Calculated properties

the aqueous cleavage of the Sc-O bond of Sc(OH)F(H2O)-OSc(OH)2(H2O) (a cluster model of Sc2O3) by H3PO4, 3 further explicit waters, etchant at 1 mol/L, a path on which the metal first binds the new group by ωB97M-V/SMD//B3LYP-D4 (remark: this method missed its lab check; the metal has fewer neighbors than in many solids, so may react far more easily than its film; the metal may hold too few waters; ωB97M-V's barriers on metals are below measured ones; forms with a further bridge, which can be much lower, were left out) → activation free energy at 25 °C (largest rise from the reactants or any earlier minimum) 51.0 kJ/mol, decadic logarithm of the Eyring–Polanyi rate per bond in s⁻¹ at 25 °C with etchant at 1 mol dm⁻³ 3.9
reaction Al(C2H5)2(dmap)* → Al(C2H5)(dmap)* + C2H5* on Al/Cu-terminated θ-CuAl2(101), dmap: 1-dimethylamino-2-propoxide by harmonic transition-state theory on rev-vdW-DF2 (remark: this method missed its lab check on barriers) → log10 of the forward rate constant in s⁻¹ at 200 °C 6.0, log10 of the forward rate constant in s⁻¹ at 300 °C 7.1, log10 of the forward rate constant in s⁻¹ at 400 °C 7.9, log₁₀(k_−1/s⁻¹), reverse step, per site with θ = 1 for each reacting adsorbate, T = 300 °C 3.3, log10 of the probability of reaction per surface impingement from the gas at 300 °C 0.0
the third intermediate in the aqueous cleavage of the Ti-O bond of TiF3-OSi(OH)3 (a cluster model of a silicate of Ti) by HF2⁻, 3 further explicit waters, etchant at 1 mol/L, a path on which the metal first binds the new group; at this point: with the bond whole and a new group other than water on the metal by B3LYP-D4/C-PCM → Ti–O(leaving group) distance 2.229 Å
periodically repeated stack of (100)-oriented TiO2 and HfO2 layers on a common anatase lattice, period of 3 and 1 cation planes, zero-stress cell, symmetry P21/m, ideal anatase frame by LDA (remark: the same calculation in r2SCAN+rVV10 missed its lab check) → frequency of the a-polarised soft phonon 116 1/cm, b-axis soft-mode frequency 38 1/cm, wavenumber of the soft transverse optical phonon polarised along c 300 1/cm, soft-mode fraction of the ionic dielectric tensor component ε_ion,aa 0.54, fraction of the b-axis ionic permittivity due to the soft mode 0.15, ratio of the soft-mode dielectric strength to the ionic permittivity along c 0.54
SiH3N(CH3)2* dissociation into SiH2N(CH3)2* and H* on Si-terminated Mo3Si(110) with 8.9 preadsorbed Cl atoms per nm², simulation cell of 1.35 nm² in the surface plane by RPBE//rev-vdW-DF2 (remark: the layer rearranges into a higher form than its reference, and a lower one may exist) → transition-state energy relative to the gas-phase reactant 2.98 eV
monoclinic ZrO2, Y–La complex (YZr–LaZr), charge -1, spin 1/2, about C1 symmetry, nucleus: Zr with 7 O at 2.05 to 2.25 Å, 3.07 Å from the atom with the most spin by PBEsol on HSE06 geometries (remark: this charge is never the stable one) → ⁹¹Zr quadrupole coupling constant CQ -17.4 MHz, spin density integrated over the atom's Voronoi cell -0.004 electrons
the reaction Ni(iPr-amd)2* → Ni(CH3CH(CH3)NC(CH3)NC(CH3)CH3)(iPr-amd)* + H* on Al/Ni-terminated NiAl(110) precovered with 21.9 Ni per nm², 1.64 nm² cell, iPr-amd: N,N'-diisopropylacetamidinate by harmonic transition-state theory on r²SCAN+rVV10//rev-vdW-DF2 (remark: the same calculation in rev-vdW-DF2 missed its lab check on clean surfaces' barriers; may include the slab's own magnetism; the program warned about an electronic state; may be too fast, as any rise to the separated fragments isn't counted) → log10 of the forward rate constant in s⁻¹ at 200 °C 0.7, log10 of the forward rate constant in s⁻¹ at 300 °C 2.8, log10 of the forward rate constant in s⁻¹ at 400 °C 4.3
RuSi (Pm-3m), uniaxial tension along [111] superimposed on a constant hydrostatic pressure of 4 GPa, other stress components relaxed, stress and strain relative to the hydrostatic state by r2SCAN (remark: not checked against measurements; in r2SCAN an instability sets in before the peak) → ideal tensile strength σ_ideal at the first Cauchy stress maximum 23.5 GPa, ε_eng at peak tensile stress 22.5 %
gas-phase dissociative ionization e⁻ + SbMe2(NHtBu) → SbMe2⁺ + NHtBu + 2 e⁻ by ωB97M-V//ωB97X-D3(BJ) (remark: not checked against measurements) → thermodynamic energy threshold E_thr at 0 K 10.02 eV
germanium–germanium bond cleavage of Ge(OGeH3)(GeH3)2–GeH3 by HF2⁻ in water, modelling germanium under its native oxide, 1 M etchant, 3 more waters treated explicitly, associative channel, distinct from the lowest-lying path found by ωB97M-V/C-PCM//B3LYP-D4 (remark: this method missed its lab check; rough, as a constrained structure stands in for a saddle; ωB97M-V's barriers for Ge and SiGe are far above those from measured etch rates) → activation free energy at 25 °C (largest rise from the reactants or any earlier minimum) 138.3 kJ/mol
IrAl (Pm-3m), vacancy-mediated migration of Ta, Al-site substitutional–vacancy pair, vacancy also on the Al site by r2SCAN (remark: this method missed its lab check; the ideal crystal is unstable in this method; may not be converged with the cell's size) → Q at fixed vacancy concentration 3.61 eV
gaseous BiPh, name: phenylbismuth by binary-encounter-Bethe (BEB) theory on G0W0 levels//ωB97X-D3(BJ) (remark: not checked against measurements) → electron-impact total ionization cross section (TICS) at 50 eV 19.1 Å², electron-impact total ionization cross section (TICS) at 70 eV 19.4 Å², electron-impact total ionization cross section (TICS) at 100 eV 18.3 Å², electron-impact total ionization cross section (TICS) at 200 eV 13.9 Å², electron-impact total ionization cross section (TICS) at 500 eV 7.93 Å², electron-impact total ionization cross section (TICS) at 1000 eV 4.75 Å²